First-principles data

According to HSE06 with independent particles, at 1310 nm, Mg$_2$Ga$_2$Te$_2$S$_3$ (space group P-3m1) (wavelength: 1310) has a HSE06 refractive index at 1310 nm (for photon energies below the direct gap) of 2.54 and a 1310 nm birefringence with the HSE06 hybrid functional (if the photon energy is less than the direct gap) of 0.059.